DFT results

* TaAu2Cu, (110) film, about 8 Å thick, with Ag for the outermost Au: PBEsol mean distance to the nearest neighbour 2.649 Å, height between the outermost atoms 6.231 Å, distance from a replaced site to the nearest atom of the rest of the film 2.652 Å
* TlI3 (space group Pnma), (001) surface, 9.6 Å film: HSE06 mean distance to the nearest neighbour 3.047 Å, distance between the film's outermost nuclei 9.690 Å, shortest distance between two atoms 2.784 Å
* GaIrFeTi (space group F$\bar{4}$3m, No. 216), (110) facet, 6.3 Å thick: r²SCAN (remark: doubtful) mean distance to the nearest neighbour 2.532 Å, distance between the film's outermost nuclei 4.669 Å, shortest distance between two atoms 2.488 Å
* ordered HgSe$_{0.5}$Te$_{0.5}$ (space group Pmn2$_1$, No. 31), (110) facet, 4.0 Å thick: r²SCAN mean distance to the nearest neighbour 2.553 Å, distance between the film's outermost nuclei 3.380 Å, shortest distance between two atoms 2.458 Å
* ordered Mg$_{0.2}$Cd$_{0.8}$Se$_{0.4}$Te$_{0.6}$ (space group Cm, No. 8), (010) facet, 4.5 Å thick: HSE06 mean distance to the nearest neighbour 2.623 Å, distance between the film's outermost nuclei 3.025 Å, shortest distance between two atoms 2.518 Å
* ordered Na$_{0.5}$Li$_{0.5}$BeAs (space group P$\bar{3}$m1, No. 164), (11$\bar{2}$0) facet, 5.7 Å thick: HSE06 mean distance to the nearest neighbour 2.395 Å, distance between the film's outermost nuclei 4.094 Å, shortest distance between two atoms 2.153 Å
* PdCoY$_4$ (space group C2/c, No. 15), (010) facet, 13.1 Å thick: r²SCAN mean distance to the nearest neighbour 2.784 Å, distance between the film's outermost nuclei 11.22 Å, shortest distance between two atoms 2.668 Å
* CoRhTi$_4$ (space group P4/mmm, No. 123), (101) facet, 11.4 Å thick: r²SCAN mean distance to the nearest neighbour 2.549 Å, distance between the film's outermost nuclei 10.48 Å, shortest distance between two atoms 2.385 Å
* TiNbRu3Al (space group Amm2), (010) surface, 6.4 Å film: r²SCAN mean distance to the nearest neighbour 2.603 Å, distance between the film's outermost nuclei 4.405 Å, shortest distance between two atoms 2.567 Å
* MoTa$_2$Ti$_6$ (space group P$\bar{3}$, No. 147), (11$\bar{2}$0) facet, 15.7 Å thick: r²SCAN mean distance to the nearest neighbour 2.674 Å, distance between the film's outermost nuclei 14.17 Å, shortest distance between two atoms 2.586 Å
* La$_5$NS$_4$ (space group I4/mmm, No. 139), (110) facet, 11.5 Å thick: r²SCAN mean distance to the nearest neighbour 2.699 Å, distance between the film's outermost nuclei 8.992 Å, shortest distance between two atoms 2.320 Å
* GaZn$_2$LaGe (space group Imm2, No. 44), (010) facet, 4.3 Å thick: r²SCAN mean distance to the nearest neighbour 2.686 Å, distance between the film's outermost nuclei 2.701 Å, shortest distance between two atoms 2.539 Å
* GaPt$_2$Mg$_4$Si (space group P$\bar{6}$m2, No. 187), (11$\bar{2}$0) facet, 4.3 Å thick: r²SCAN mean distance to the nearest neighbour 2.580 Å, distance between the film's outermost nuclei 2.514 Å, shortest distance between two atoms 2.329 Å
* U$_2$SbN$_2$ (space group I4/mmm, No. 139), (101) facet, 3.6 Å thick: PBEsol mean distance to the nearest neighbour 2.314 Å, distance between the film's outermost nuclei 1.932 Å, shortest distance between two atoms 2.144 Å
* Cu$_5$CoTi$_6$ (space group Cmm2, No. 35), (010) facet, 19.4 Å thick: r²SCAN mean distance to the nearest neighbour 2.488 Å, distance between the film's outermost nuclei 17.30 Å, shortest distance between two atoms 2.228 Å
* Cd$_2$Th (space group P6/mmm, No. 191), (11$\bar{2}$0) facet, 7.5 Å thick: r²SCAN mean distance to the nearest neighbour 3.084 Å, distance between the film's outermost nuclei 5.370 Å, shortest distance between two atoms 2.942 Å